adsorbed Au monomer on clean ZrO2(-111) (monoclinic phase) / r2SCAN+rVV10 (remark: this method missed its lab check on barriers) / lowest hopping diffusion barrier 0.387 eV / Ed (hopping, second easiest direction) 0.502 eV
exchange reaction SnH2Cl2(g) + BH3(g) → SnH3Cl(g) + BH2Cl(g) / PW6B95-D3(BJ)//ωB97X-D3(BJ) (remark: not checked against measurements) / 298 K activation enthalpy for the singlet channel measured from the separated-reactant asymptote -10.2 kJ mol⁻¹
pristine p(2×2)-reconstructed Ge(100) with buckled dimers, surface Ge atom (bonded to 3 Ge, and to N of the adsorbate; 0.4 Å below the adsorbate-free surface's top heavy atom; one of 3 alike) beside reacted Sn(NMe2)4 (split into C6H18N3Sn (on Ge) and C2H6N (on Ge)), coverage 0.78 per nm² / PBEsol ΔSCF on r2SCAN+rVV10 geometries (remark: its lab check passed, but had no case like this; a 3p hole stands in for the 3d one; other products may be lower) / Ge 3d5/2 core ionization energy (relative to the vacuum level of the surface with no adsorbate, calibrated using one experimental peak) 34.11 eV / ΔEB(Ge 3d5/2) relative to the substrate line 0.29 eV
a-In–Ga–Zn–O with cation ratio In:Ga:Zn = 3:2:1, In atom (bonded to 4 O at 2.07 to 2.11 Å), defect-free, quenched sample 5 / r²SCAN (remark: such values missed their lab check, which had only other elements; a learned potential made the glass) / ¹¹⁵In NQCC (C_Q) -274 MHz / quadrupolar asymmetry 0.47
aqueous oxidation of the Ge-Ge bond of Ge(OGeH3)3-GeH3 (a cluster model of germanium under its native oxide) by H2O2, 3 further explicit waters, etchant at 1 mol/L, multistep oxidation / PBE0-D3(BJ)/SMD//B3LYP-D4 (remark: this method missed its lab check; ωB97M-V's barriers for Ge and SiGe are far above those from measured etch rates) / overall free-energy barrier ΔG‡ (25 °C, largest climb from the reactants or any earlier minimum) 108.9 kJ mol⁻¹ / log10 of the per-bond transition state theory rate in s⁻¹ at 25 °C in 1 M etchant -6.3
Si0.5Ge0.5(100)(2×1) with two H per dimer (one on each atom), etch step (*Ge)(*Si)Ge(OH)2 + H2O(g) + H2O(g) → (*Si)Ge(OH)3 + *GeH + H2O(g) (H2O breaking the Ge-Ge back bond, with a second H2O as the proton's relay; once the site has reacted with 1 H2O), at the Ge that starts bonded to O at 1.79, O at 1.80, Si at 2.40 and Ge at 2.44 Å, whose 2.44 Å bond breaks, 1.22 nm² cell / r2SCAN+rVV10 (remark: one random arrangement of the alloy) / TS imag. freq. (lower limit) 798 cm-1
clean Mo(110), one impact of a neutral 50 eV Ar atom, incident at 75° from the normal, on a line that passes 1.79 Å from Mo at the top and 1.24 Å from Mo at the top, slab at 0 K, depths below the host's highest atom, negative above it / r2SCAN molecular dynamics (remark: one trajectory, not a mean) / depth z of the projectile 0.8 fs into the simulation -4.19 Å / depth z of the projectile 5 fs into the simulation -4.02 Å / depth z of the projectile 9.2 fs into the simulation -3.86 Å / depth z of the projectile 13.4 fs into the simulation -3.69 Å / depth z of the projectile 17.6 fs into the simulation -3.52 Å / depth z of the projectile 21.7 fs into the simulation -3.35 Å
zircon-type ZrSiO4, vanadium-on-silicon substitution, with the pure elements as reservoirs / rev-vdW-DF2 with HSE06 band edges (remark: not checked against measurements) / midgap formation energy 1.71 eV / most stable charge state with the Fermi level at midgap 1 e
GaN (gallium mononitride), iron-on-gallium substitution complexed with a beryllium-on-gallium substitution, charge 0, spin 3, about C1 symmetry, nucleus: Ga with 4 N at 1.93 to 1.95 Å, 4.5 Å from the atom with the most spin / PBEsol on HSE06 geometries (remark: a state with opposed spins is lower; not HSE06's ground state; not a gapped ground state in this method) / e²qQ/h for ⁶⁹Ga 12.6 MHz / N↑ − N↓ in the atom's Voronoi cell -0.001 electrons
clean 2×1-reconstructed Si(001) surface, band of the rock of BH2 bonded to Si and Sn (one mode per cell) at the reacting site after the step BH3(g) → BH2* + H* (at the two atoms of one dimer (bare Si and bare Sn)), 2.4 nm² cell / rev-vdW-DF2 (remark: the product may have lower forms) / ν̃_harm 535 cm-1
post-reaction complex of the ligand exchange HfH2F2 + SiH4 → HfH3F + SiH3F in the gas phase, singlet / ωB97X-D3(BJ) / hafnium–fluorine distance for the bond that the reaction cleaves 2.31 Å / bond order (Mayer) of the Hf–F bond broken on going from reactants to products 0.22 / silicon–hydrogen distance for the bond that the reaction cleaves 2.62 Å / bond order (Mayer) of the Si–H bond broken on going from reactants to products 0.07 / Hf-H bond distance (bond that forms during the reaction) 1.88 Å / Hf-H Mayer bond order (bond formed by the reaction) 0.88
the reaction HCOOH* + F* → HCOO* + HF* on Ir(211) precovered with 12.8 F per nm², 1.09 nm² cell / harmonic transition-state theory on RPBE//rev-vdW-DF2 (remark: the layer rearranges into a higher form than its reference, and a lower one may exist) / log10 of the forward rate constant in s⁻¹ at 200 °C, per site at unit coverages -3.7 / log10 of the forward rate constant in s⁻¹ at 300 °C, per site at unit coverages -0.8 / log10 of the forward rate constant in s⁻¹ at 400 °C, per site at unit coverages 1.3
α-cristobalite SiO2(101) with 4.9 Q³ silanols/nm², C atom (bonded to 3 H and C; one of 9 alike) of intact adsorbed Ga(tBu)3, coverage 0.61 per nm² / r2SCAN ΔSCF on r2SCAN+rVV10 geometries (remark: not checked against measurements) / core-level C 1s binding-energy shift (relative to C bonded to 3 H and C in gaseous Ga(tBu)3, a mean over 9 such atoms) -0.66 eV / initial-state part of the C 1s shift (relative to C bonded to 3 H and C in gaseous Ga(tBu)3, a mean over 9 such atoms) -0.09 eV / final-state (screening) part of the C 1s shift (relative to C bonded to 3 H and C in gaseous Ga(tBu)3, a mean over 9 such atoms) -0.57 eV
a 5-atom Nb cluster on bare wurtzite ZnO(10-10), lowest heaped or upright form / r2SCAN+rVV10 / shortest Nb-Nb internuclear distance in the cluster 2.42 Å / distance to the nearest surface O atom 2.09 Å / qB(cluster) 1.81 e / total Hirshfeld spin moment of the cluster 0.1 μB / adhesion energy of the cluster to the support, without cluster relaxation energy (positive = attractive) 8.35 eV
gas-phase ion-pair formation e⁻ + SnCl(NMe2) → SnCl⁻ + NMe2⁺ (rearranged) + e⁻ / r2SCAN-D4//ωB97X-D3(BJ) (remark: not checked against measurements) / 0 K thermochemical threshold energy 7.17 eV
gas-phase reaction between SiH(CH3)3 and CH3 yielding SiH(CH2)(CH3)2 and CH4 by abstraction / transition-state theory with Eckart tunneling on ωB97M-V//ωB97X-D3(BJ) / log10 P_rxn (per collision, T = 100 °C, high-pressure limit) -9.6 / log10 P_rxn (per collision, T = 200 °C, high-pressure limit) -8.5 / log10 P_rxn (per collision, T = 300 °C, high-pressure limit) -7.7 / log10 P_rxn (per collision, T = 400 °C, high-pressure limit) -7.1
clean Cu(110) surface after addition of 11.2 Cl/nm², recoil ejection of Cl from the surface, kick along the outward normal to the Cl atom, which has 2 Cl-Cu bonds to the surface and is outermost, 0.72 nm² cell at 0 K, one trajectory after a recoil of 4.817 eV / r2SCAN molecular dynamics / instantaneous restoring force experienced by Cl at time 10.17 fs 1.58 eV/Å / instantaneous restoring force experienced by Cl at time 21.81 fs 1.79 eV/Å / instantaneous restoring force experienced by Cl at time 34.98 fs 1.45 eV/Å / instantaneous restoring force experienced by Cl at time 49.89 fs 1.11 eV/Å / instantaneous restoring force experienced by Cl at time 66.52 fs 0.73 eV/Å / instantaneous restoring force experienced by Cl at time 84.66 fs 0.24 eV/Å
amorphous In-Ga-Zn oxide (In:Ga:Zn = 3:1:1), O atom (neighbours Ga at 1.92 Å (which has 3 O), Zn at 1.96 Å (4 O), In at 2.06 Å (5 O), In at 2.31 Å (5 O); 2.42 Å from the defect) at an O vacancy with one H 2.9 Å away (charge 0; as H on metal; the missing O was bonded to 2 In, 1 Ga and 1 Zn; the metals nearest to the vacant site are Ga at 1.6 Å, In at 2.2 Å, In at 2.3 Å, Zn at 2.4 Å and Ga at 3.2 Å) / r²SCAN (remark: not checked against measurements; a learned potential made the glass; the structure isn't a minimum in HSE06; it may ionize in a larger cell; this form is never the stable one in HSE06) / A_iso(¹⁷O) -63.2 MHz / ¹⁷O hyperfine coupling Axx (smallest-magnitude principal value) -49.4 MHz / oxygen-17 principal hyperfine parameter A of intermediate magnitude -49.4 MHz / largest-magnitude principal value of the ¹⁷O hyperfine tensor -90.9 MHz
Al/F co-doped Hf0.5Zr0.5O2 (antipolar o-phase, Pbca, 6.25% Al on cation sites, 3.12% F on anion sites), stress-free, one quasi-random Hf15Zr15Al2O62F2 cell / r2SCAN+rVV10 (remark: not checked against measurements) / shortest axis of the pseudocubic unit cell 5.001 Å / length of the middle pseudocubic axis 5.058 Å / largest of the three pseudocubic cell lengths 5.205 Å
amorphous In-Ga oxide (In:Ga = 1:1), Ga atom (neighbours O at 1.85, 1.86, 1.94 and 2.05 Å; H at 1.80 Å; nearest metal Ga at 2.91 Å; 1.6 Å from the defect) at an O vacancy holding one H (charge +1; as H on metal; the missing O was bonded to 1 In and 2 Ga; nearest metals Ga at 1.6 Å, In at 2.1 Å, Ga at 2.1 Å, In at 3.5 Å and Ga at 3.7 Å) / LAK ΔSCF on r2SCAN geometries (remark: not checked against measurements; a learned potential made the glass; without the cell's charged background, about 0.2 eV higher per unit of positive charge) / ΔEB(Ga 2p) with respect to the pristine-film Ga average 0.43 eV
non-crystalline In-Zn oxide of metal composition In:Zn = 1:5, O atom (bonded to 4 Zn; 3.36 Å from the defect) at an O vacancy (charge +2; the missing O was bonded to 1 In and 3 Zn; nearest metals Zn at 2.4 Å, Zn at 2.5 Å, Zn at 2.7 Å, Zn at 3.1 Å and In at 3.1 Å) / r²SCAN (remark: not checked against measurements; a learned potential made the glass; includes a lasting rearrangement of the glass; without the cell's charged background, about 0.2 eV higher per unit of positive charge; with the core hole its sign may differ) / initial-state contribution to the O 1s binding energy shift from the average over O atoms in the defect-free film 0.94 eV / initial-state O 1s core-level shift (CLS) from the same atom's binding energy in the pristine structure 0.40 eV
surface reaction CCHCHCHCC_ads → CCCHCHCC_ads + H_ads on C54-type TiSi2(131) terminated by both Si and Ti atoms (axis convention a < b < c) / optB88-vdW//rev-vdW-DF2 (remark: not checked against measurements) / ΔE_rxn (species adsorbed separately) 0.43 eV
combined attack of H3PO4(aq) and H3O⁺(aq) that cleaves the Si–N bond in silicon nitride modeled as the cluster Si(NH2)(OH)2-NHSiH3, 3 further explicit waters, etchant at 1 mol/L, its parts already together, associative path / PBE0-D3(BJ)/SMD//B3LYP-D4 (remark: this method missed its lab check; probably overstates the barrier, as another protonated group would leave first; ωB97M-V's Si-N barriers are far below those from measured etch rates) / overall free-energy barrier ΔG‡ (25 °C, largest climb from the reactants or any earlier minimum) 24.7 kJ mol⁻¹ / base-10 logarithm of the per-bond Eyring rate in s⁻¹ at 25 °C and a pre-associated etchant concentration of 1 mol L⁻¹ 8.5
PtAl2 (platinum dialuminide) (Fm-3m), freestanding (100) thin film (t = 0.79 nm), 5 atomic layers, both faces Al-terminated, 300 K, current along [001] / r²SCAN (remark: not checked against measurements) / conductance per unit width in the ballistic limit (Fermi energy shifted by -0.2 eV) 7.86 G₀/nm / conductance per unit width in the ballistic limit (Fermi energy shifted by -0.1 eV) 7.98 G₀/nm / conductance per unit width in the ballistic limit (Fermi energy shifted by +0.1 eV) 8.30 G₀/nm / conductance per unit width in the ballistic limit (Fermi energy shifted by +0.2 eV) 8.01 G₀/nm
the reaction Ru(C2H5)Cp(CO)2* + O* → Ru(C2H5)(CO)2* + cyclo[CH(O)CHCHCHCH]* on Ru(0001) precovered with 5.0 O per nm², 1.59 nm² cell / harmonic transition-state theory on RPBE//rev-vdW-DF2 (remark: the barrier may be too high, as the path starts above the reactants' lowest state; only an estimate, as no saddle converged; may be too fast, as any rise to the separated fragments isn't counted) / log10 of the forward rate constant in s⁻¹ at 200 °C, per site at unit coverages -9.7 / log10 of the forward rate constant in s⁻¹ at 300 °C, per site at unit coverages -5.5 / log10 of the forward rate constant in s⁻¹ at 400 °C, per site at unit coverages -2.6
a-In–Ga–Zn–O with cation ratio In:Ga:Zn = 1:1:4, In atom (bonded to 5 O; 3.03 Å from the defect) at an O vacancy holding one H (charge +1; as H on metal; the missing O was bonded to 1 In and 2 Zn; nearest metals Zn at 1.7 Å, Zn at 1.7 Å, Zn at 2.8 Å, In at 3.0 Å and In at 3.3 Å) / HSE06 on r2SCAN geometries (remark: such values missed their lab check, which had only other elements; a learned potential made the glass; includes a lasting rearrangement of the glass) / ¹¹⁵In NQCC (C_Q) 243 MHz
Pd2In (Pnma), (101) top surface, current along [010], single crystal with fully diffuse surfaces / r2SCAN + a Boltzmann size-effect model (remark: not checked against measurements; its bulk resistivity comes from a calculation that missed its lab check) / film resistivity ρ at t = 5 nm, T = 295 K 17.8 μΩ-cm / film resistivity ρ at t = 10 nm, T = 295 K 14.0 μΩ-cm / film resistivity ρ at t = 20 nm, T = 295 K 11.9 μΩ-cm
gas-phase conversion of RuF5 to Ru(OOH)F4 via protonolysis by H2O2 with release of HF / ωB97M-V//ωB97X-D3(BJ) (remark: this method missed its lab check on transition metals' reaction enthalpies) / enthalpy change of the reaction at 298 K -57.1 kJ mol⁻¹ / free enthalpy of reaction ΔrG at 100 °C and 1 bar -54.1 kJ mol⁻¹ / free enthalpy of reaction ΔrG at 200 °C and 1 bar -53.4 kJ mol⁻¹ / free enthalpy of reaction ΔrG at 300 °C and 1 bar -52.8 kJ mol⁻¹ / free enthalpy of reaction ΔrG at 400 °C and 1 bar -52.4 kJ mol⁻¹
transition state for conversion of WH(O)Cl3 and H2 into WH2(O)Cl2 and HCl by homogeneous vapor-phase protonolysis, singlet path / ωB97X-V / d(H–Cl) of the forming bond 1.68 Å / BO_Mayer(H–Cl) of the forming bond 0.34
α-aluminum(III) oxide (R-3c), rhenium-on-aluminum substitution, charge +1, spin 3/2, about C3 symmetry / DD-PBE0 on HSE06 geometries / total net spin on aluminum atoms 0.05 electrons / total net spin on oxygen atoms 0.65 electrons / total net spin on rhenium atoms 2.29 electrons
aqueous redox couple [SbOF4(OH)]²⁻/[SbF4(OH)]²⁻, written as [SbOF4(OH)]²⁻ + 2 H⁺ + 2 e⁻ ⇌ [SbF4(OH)]²⁻ + H2O / ωB97M-V/SMD//B3LYP-D4 with 12 explicit outer waters plus a DLPNO-CCSD(T) correction found without them (remark: the method's mean absolute error on like measurements is 0.08 V) / standard reduction potential E° versus the standard hydrogen electrode 0.50 V
an extra Ag atom in amorphous Zn2SiO4, charge -1, Fermi level at mid-gap, mean over cells' lowest sites / PBEsol on r2SCAN geometries (remark: not checked against measurements; a learned potential made the glass) / dissolution energy relative to bulk Ag 2.62 eV / formation energy with μ_Ag set to the energy of an isolated Ag atom -0.47 eV